Computed values

With HSE06, we obtain for the (11-20) face of In4P3As in R3m (thickness t = 6.3 Å) a mean distance to the nearest neighbour of 2.544 Å, a distance between the film's outermost nuclei of 4.846 Å and a shortest distance between two atoms of 2.511 Å.
With optB86b-vdW, we obtain for the (110) face of V-Mo-Mn compound V2MoMn in Fm-3m (thickness t = 6.2 Å) (remark: doubtful: it includes the strain energy of another functional's geometry) a surface energy of 3.3 J/m2.
With HSE06, we obtain for Hf2Zr2NbN5 in Imm2 (remark: doubtful: it includes the strain energy of another functional's geometry) a formation energy of -1.7 eV/atom.
With PBEsol+SOC, we obtain for the vanadium molybdenum oxide VMo2O8 in P-3m1 a computed band gap of 0.0 eV.
Calculations on La3PtCu in C2/m with PBEsol yield a volume of 27 Å³/atom.
With PBEsol, we obtain for the (100) surface of TiIn2 in Cmmm (8.5 Å film) a work function of 4.3 eV.
Calculations on the barium titanium iron oxide Ba3TiFe2O9 in P-3m1 with PBE0 yield a largest spin moment on one atom of 3.560 μB.
Calculations on the (010) face of PbSnSTe in P2_1/m (thickness t = 8.6 Å) with r2SCAN yield an electron affinity of 3.5 eV.